{"compound": "PdIn₂SnBi", "space_group": "P3m1", "method": "r²SCAN", "lowest zone-center optical phonon frequency (negative if imaginary) [1/cm]": 51.74}
{"compound": "HgGa₄Bi₄Te", "space_group": "R3m", "method": "r²SCAN", "lowest zone-center optical phonon frequency (negative if imaginary) [1/cm]": 19.32}
{"compound": "Cu₂GaPSe₄", "space_group": "I4̄2m", "method": "LDA", "lowest zone-center optical phonon frequency (negative if imaginary) [1/cm]": 56.42}
{"compound": "BaRuFeS₆", "space_group": "P6̄m2", "method": "PBEsol", "lowest zone-center optical phonon frequency (negative if imaginary) [1/cm]": 23.64}
{"compound": "Na₂Hf₂O₅", "space_group": "C2/m", "system": "+1.5% uniaxial strain parallel to [100]", "method": "r²SCAN", "lowest zone-center optical phonon frequency (negative if imaginary) [1/cm]": 47.30, "⟨ε_∞⟩": 2.875, "n_avg (long-wavelength limit, mean over directions)": 1.696}
{"compound": "In₃Al₂N₂P₃", "space_group": "R3m", "system": "+2.4% strain along the [11̄00] axis, no transverse cell relaxation", "method": "r²SCAN", "lowest zone-center optical phonon frequency (negative if imaginary) [1/cm]": 44.12}
{"compound": "SrAgBi", "space_group": "P6̄m2", "method": "PET-OMat-S (machine-learned potential)", "lowest zone-center optical phonon frequency (negative if imaginary) [1/cm]": 27.64}
{"compound": "NaLiS2", "space_group": "P-6m2", "method": "BEEF-vdW", "lowest zone-center optical phonon frequency (negative if imaginary) [1/cm]": 74.89}
{"compound": "SnC₂N₂S₂", "space_group": "P1̄", "method": "rVV10", "lowest zone-center optical phonon frequency (negative if imaginary) [1/cm]": 39.80}
{"compound": "TiRh₃", "space_group": "Pm3̄m", "method": "r²SCAN", "lowest zone-center optical phonon frequency (negative if imaginary) [1/cm]": 166.3}
{"compound": "NaAlSe₂", "space_group": "C2/c", "system": "(001) in-plane biaxial strain of +0.8%", "method": "HSE06", "lowest zone-center optical phonon frequency (negative if imaginary) [1/cm]": 56.75}
{"compound": "Ir₂PtNi", "space_group": "I4̄m2", "system": "(001) in-plane biaxial strain of +1.5%", "method": "PET-OMat-S (machine-learned potential)", "lowest zone-center optical phonon frequency (negative if imaginary) [1/cm]": 130.6}
{"compound": "Y₂Hf₂O₇ (yttrium hafnate)", "space_group": "C2/m", "method": "MACE-MPA-0 (machine-learned potential)", "lowest zone-center optical phonon frequency (negative if imaginary) [1/cm]": 68.67}
{"compound": "CdLa₂SiO₆", "space_group": "R3̄", "method": "HSE06", "lowest zone-center optical phonon frequency (negative if imaginary) [1/cm]": 94.43}
{"compound": "Ir2Cu2Pt", "space_group": "C2/m", "method": "PET-OMat-S (machine-learned potential)", "lowest zone-center optical phonon frequency (negative if imaginary) [1/cm]": 43.98}
{"compound": "BaSr₂Zr₃O₉", "space_group": "P4/mmm", "method": "MACE-MPA-0+D3(BJ) (machine-learned potential)", "lowest zone-center optical phonon frequency (negative if imaginary) [1/cm]": -66.39}
{"compound": "Pb₂SnSe₂Te", "space_group": "P3̄m1", "system": "(101̄0) in-plane biaxial strain of +1.5%", "method": "SevenNet-0 (machine-learned potential)", "lowest zone-center optical phonon frequency (negative if imaginary) [1/cm]": -42.71}
{"compound": "InGaAl4N3P3", "space_group": "Cm", "system": "+3% uniaxial strain along [100]", "method": "PBEsol", "lowest zone-center optical phonon frequency (negative if imaginary) [1/cm]": 88.22}
{"compound": "HfTiCo₂W₂", "space_group": "Imm2", "method": "PBEsol", "lowest zone-center optical phonon frequency (negative if imaginary) [1/cm]": 62.49}
{"compound": "AlB2-type BaGa₂", "method": "HSE12s", "lowest zone-center optical phonon frequency (negative if imaginary) [1/cm]": 78.36}
{"compound": "La2CrMoO8", "space_group": "C2", "method": "SevenNet-0 (machine-learned potential)", "lowest zone-center optical phonon frequency (negative if imaginary) [1/cm]": 46.74}
{"compound": "In₃GaP₃Sb", "space_group": "R3m", "method": "r²SCAN", "lowest zone-center optical phonon frequency (negative if imaginary) [1/cm]": 40.11}
{"compound": "MgAgIn", "space_group": "F4̄3m", "method": "LDA", "lowest zone-center optical phonon frequency (negative if imaginary) [1/cm]": 140.6}
{"compound": "Ta₃Cu", "space_group": "Pm3̄n", "method": "EAM (force field)", "lowest zone-center optical phonon frequency (negative if imaginary) [1/cm]": 45.70}